Computed values

[PBEsol+DMFT] monoclinic W3VO8 (Pm, no. 6), in the Ti3VO8 lattice: largest long-lived d-shell local moment in the paramagnetic state = 2.407 μB, largest instantaneous d-shell moment m_inst = 2.674 μB